Computed values

ZrNbCN (R3m, no. 160), (112̄0) surface plane, 9.6 Å slab by MACE-MPA-0 (machine-learned potential) → E_surf 2.46 J/m²
La2InScO6 (R3) by LDA → calculated band gap 4.05 eV
TiTaSi₂ (Immm, no. 71), (1 0 0) surface plane, 7.1 Å slab by WC (remark: doubtful) → electronic DOS in a window of about ±0.2 eV centered on the Fermi energy 0.688 states/eV per atom
Li₂SnGeN₂O₂ (Pc, no. 7) by HSE06@PBE → calculated band gap 3.62 eV
beta-iron monoboride (Pnma, no. 62), (0 0 1) surface plane, 4.0 Å slab by PBE → electronic DOS in a window of about ±0.2 eV centered on the Fermi energy 0.365 states/eV per atom, spin polarisation near the Fermi level -42.59 %, largest local spin magnetic moment μ_spin 2.270 μ_B
Mg3CdF8 (P2/m) by r2SCAN → unit-cell edge length a 4.711 Å, length of lattice vector b 3.122 Å, lattice parameter c 9.656 Å
cadmium (Cd) (I4/mmm, no. 139), (0 0 1) surface plane, 10.1 Å slab by PBEsol → E_surf 0.92 J/m²; vs expt.: Cd (phase not stated): mean surface energy 0.67 J/m² (573 K)
Hf₂ZrS₆ (C2/m, no. 12), 2D slab, 2L by PBE+D3(BJ) → m_h* (harmonic average over directions) 0.259 mₑ
TiNbB2 (Amm2), (010) surface, 8.2 Å film by LDA (remark: doubtful: it includes the strain energy of another functional's geometry) → E_surf 4.04 J/m²
WMoO₂S₂ (P6̄m2, no. 187), In on the Mo site (InMo), at a (0001) biaxial strain of -1% (ordered structure's axes), site fraction 1/4 by PBE+D3(BJ) (remark: doubtful) → electronic DOS in a window of about ±0.4 eV centered on the Fermi energy 0.260 states/eV per atom
MgHgZn₃S₅ (Cm, no. 8), neutral Mg-on-Zn antisite (MgZn) (site 2 of 3), cell size N_atoms = 30 by HSE06@PBE → calculated max. energy gap near E_F 2.109 eV, calculated E_gap (HOMO-LUMO) 2.109 eV
V3Sb2 (R-3m) by LDA → electronic DOS in a window of about ±0.4 eV centered on the Fermi energy 0.793 states/eV per atom